{"compound": "V4N", "space_group": "Pm-3m", "system": "-0.5% biaxial strain in the (110) plane", "method": "r2SCAN+rVV10", "computed E_gap [eV]": 0.00}
{"compound": "Rb3K2CuAsP", "space_group": "R-3m", "system": "R-3m order with 100% unlike pairs", "method": "DFT-LDA", "computed E_gap [eV]": 0.54}